Computed values

## 3C-SiC, Y-on-Si substitution, defect charge of -1
r²SCAN + T-matrix results
remark: not checked against measurements; the defect's scattering is probably a little low; a weak resonance can come from the cell's size
resonance frequency for phonon scattering: 4.2 THz